triclinic Zn₂HgTe₃ [No. 1] was studied in DFT-r2SCAN, where its directional harmonic mean hole mass ⟨1/mh*⟩⁻¹ equals 0.348 m_e.
Within TM, rhombohedral KScBi₂O₆ [No. 146] is found to have a directional harmonic mean hole mass ⟨1/mh*⟩⁻¹ of 1.129 m_e.
rhombohedral CaSnO₃ [No. 148] (under biaxial strain of -3% in the (0001) plane) was studied in DFT-r2SCAN (remark: doubtful), where its directional harmonic mean hole mass ⟨1/mh*⟩⁻¹ equals 2.411 m_e.
orthorhombic K₂TlPO₄ [No. 44] (under biaxial strain of -0.75% in the (001) plane) was studied in HLE17 (remark: doubtful), where its directional harmonic mean hole mass ⟨1/mh*⟩⁻¹ equals 1.662 m_e.
monoclinic PbGeBr₄ [No. 10] was studied in r²SCAN+rVV10, where its directional harmonic mean hole mass ⟨1/mh*⟩⁻¹ equals 1.017 m_e and its ΔE (vs. C2 phase) equals 9.48 meV atom⁻¹.
trigonal Rb₃BiAs₆Se₁₂ [No. 147] (in the unit cell of K₃BiAs₆Se₁₂) was studied in DFT-PBEsol (remark: doubtful), where its directional harmonic mean hole mass ⟨1/mh*⟩⁻¹ equals 1.083 m_e.
monoclinic ScPb₂TaO₆ [No. 14] was studied in DFT (LDA) (remark: doubtful), where its directional harmonic mean hole mass ⟨1/mh*⟩⁻¹ equals 0.695 m_e.
3R-AgInO₂ (+3.6% [11-20]/[0001] shear strain) was studied in BLYP+D3 (remark: doubtful), where its directional harmonic mean hole mass ⟨1/mh*⟩⁻¹ equals 1.293 m_e.
rhombohedral MgInGaSiO₆ [No. 146] was studied in DFT-r2SCAN, where its directional harmonic mean hole mass ⟨1/mh*⟩⁻¹ equals 1.769 m_e.
trigonal Ba₅TaSb₃O₁₅ [No. 156] was studied in mBJ, where its directional harmonic mean hole mass ⟨1/mh*⟩⁻¹ equals 1.915 m_e.
Within LAK, wurtzite CdSe (+6.75% [0001]/[11-20] shear strain) is found to have a directional harmonic mean hole mass ⟨1/mh*⟩⁻¹ of 0.328 m_e, an energy relative to the unstrained structure of 5.886 meV atom⁻¹ and a tangential stress of 0.911 GPa. In experiments on unstrained CdSe (wurtzite, P63mc), the hole mass is 0.63 m_e (density-of-states, valence band v1).
Within rev-vdW-DF2, monoclinic ordered WSe₁.₂₅Te₀.₇₅ [No. 8] (uniaxially strained by +3.6% along [010], zero transverse strain) is found to have a directional harmonic mean hole mass ⟨1/mh*⟩⁻¹ of 0.986 m_e, an energy relative to the unstrained structure of 13.40 meV atom⁻¹ and a uniaxial normal stress (compression negative) of 5.106 GPa.
Within DFT-PBEsol, zinc-blende BeS [F-43m] (+2% biaxial strain in the (001) plane) is found to have a directional harmonic mean hole mass ⟨1/mh*⟩⁻¹ of 0.470 m_e, an energy relative to the unstrained structure of 5.481 meV atom⁻¹ and a mean in-plane normal stress in the tension-positive convention of 3.211 GPa.
Within vdW-DF-cx, trigonal CsLiZrF₆ [No. 149] (+3% (0001) biaxial strain, out-of-plane dimension fixed) is found to have a directional harmonic mean hole mass ⟨1/mh*⟩⁻¹ of 3.304 m_e.
Within DFT-r2SCAN, monoclinic TaNbO₅ [No. 6] (+2.4% (001) biaxial strain, out-of-plane dimension fixed) (remark: doubtful) is found to have a directional harmonic mean hole mass ⟨1/mh*⟩⁻¹ of 2.213 m_e and an energy relative to the unstrained structure of 26.10 meV atom⁻¹.
Ag2ZnSiSe2Te2 [C2] was studied in DFT-PBEsol (remark: doubtful: the gap is so narrow that the bands may be inverted), where its directional harmonic mean hole mass ⟨1/mh*⟩⁻¹ equals 0.351 m_e.
monoclinic Au₃PTe₂S₂ [No. 7] (in the unit cell of Ag₃PTe₂S₂) was studied in DFT-PBEsol (remark: doubtful), where its directional harmonic mean hole mass ⟨1/mh*⟩⁻¹ equals 1.546 m_e.
Within DFT-r2SCAN, monoclinic Rb₃KCd₂Pb₂ [No. 6] (remark: doubtful: the gap is so narrow that the bands may be inverted) is found to have a directional harmonic mean hole mass ⟨1/mh*⟩⁻¹ of 0.800 m_e.
Within HLE17, monoclinic Ga₂Al₃AsSb₄ [No. 8] (uniaxial strain ∥ [010]: +1%) is found to have a directional harmonic mean hole mass ⟨1/mh*⟩⁻¹ of 0.147 m_e.
rhombohedral Y₆IrO₁₂ [No. 148] (uniaxially strained by +4.5% along [0001], zero transverse strain) was studied in DFT-PBEsol (remark: doubtful), where its directional harmonic mean hole mass ⟨1/mh*⟩⁻¹ equals 3.196 m_e.
Within MS2, YbAsO4 [I41/amd] (-1.5% uniaxial strain along [001]) (remark: 4f levels left out) is found to have a directional harmonic mean hole mass ⟨1/mh*⟩⁻¹ of 2.759 m_e.
hemusite (Cu₆SnMoS₈) (+3.6% [110]/[001] shear strain) was studied in DFT-r2SCAN, where its directional harmonic mean hole mass ⟨1/mh*⟩⁻¹ equals 0.604 m_e, its energy relative to the unstrained structure equals 2.639 meV atom⁻¹ and its tangential stress equals 1.171 GPa.
Within GLLB-SC, wurtzite-derived Zn₂PN₃ (uniaxial strain ∥ [100]: -1.2%) is found to have a directional harmonic mean hole mass ⟨1/mh*⟩⁻¹ of 0.812 m_e.
Within DFT-r2SCAN, Sr4Ca2SnGeSe8 [C2/m] (+1.2% shear strain between [001] and [010]) (remark: doubtful) is found to have a directional harmonic mean hole mass ⟨1/mh*⟩⁻¹ of 0.780 m_e.